First-principles data

- Sr6Au3N (space group P21/c): DFT (r2SCAN) V_zz at the N nucleus 0.87 ×10²¹ V/m², asymmetry parameter of the electric field gradient at N 0.33, absolute value of the nuclear quadrupole coupling constant of nitrogen 0.428 MHz, highest N NQR frequency 0.356 MHz
- Ba6Lu2Mo3O18 (space group R-3m): DFT (r2SCAN) V_zz at the Lu nucleus 2.74 ×10²¹ V/m², asymmetry parameter of the electric field gradient at Lu 0.00, absolute value of the nuclear quadrupole coupling constant of lutetium 231 MHz, highest Lu NQR frequency 49.5 MHz
- ZrNiPt (space group Cmcm): DFT (r2SCAN) V_zz at the Zr nucleus -4.36 ×10²¹ V/m², asymmetry parameter of the electric field gradient at Zr 0.25, absolute value of the nuclear quadrupole coupling constant of zirconium 18.5 MHz, highest Zr NQR frequency 5.50 MHz, V_zz at the Ni nucleus -3.73 ×10²¹ V/m², asymmetry parameter of the electric field gradient at Ni 0.05
- Cs3Sn2I2Cl5 (space group I4/mmm): r²SCAN+rVV10 V_zz at the Sn nucleus -3.49 ×10²¹ V/m², asymmetry parameter of the electric field gradient at Sn 0.00, V_zz at the I nucleus 17.3 ×10²¹ V/m², asymmetry parameter of the electric field gradient at I 0.00, absolute value of the nuclear quadrupole coupling constant of iodine 288 MHz, highest I NQR frequency 86.5 MHz
- Y2Ru2In3 (space group C2/m): DFT (r2SCAN) V_zz at the Y nucleus -7.48 ×10²¹ V/m², asymmetry parameter of the electric field gradient at Y 0.15, V_zz at the Ru nucleus -8.07 ×10²¹ V/m², asymmetry parameter of the electric field gradient at Ru 0.86, absolute value of the nuclear quadrupole coupling constant of ruthenium 89.8 MHz, highest Ru NQR frequency 24.3 MHz
- Li6HfZr2N6 (space group P-31m): DFT (r2SCAN) V_zz at the N nucleus 0.40 ×10²¹ V/m², asymmetry parameter of the electric field gradient at N 0.45, absolute value of the nuclear quadrupole coupling constant of nitrogen 0.200 MHz, highest N NQR frequency 0.173 MHz
- Pt2PdSn (space group P4/mmm): DFT (r2SCAN) V_zz at the Pd nucleus -8.21 ×10²¹ V/m², asymmetry parameter of the electric field gradient at Pd 0.00, absolute value of the nuclear quadrupole coupling constant of palladium 131 MHz, highest Pd NQR frequency 39.3 MHz, V_zz at the Sn nucleus -0.30 ×10²¹ V/m², asymmetry parameter of the electric field gradient at Sn 0.00
- Mg3HfNi4 (space group P4/mmm): DFT (r2SCAN) V_zz at the Hf nucleus 5.51 ×10²¹ V/m², asymmetry parameter of the electric field gradient at Hf 0.00, absolute value of the nuclear quadrupole coupling constant of hafnium 449 MHz, highest Hf NQR frequency 96.2 MHz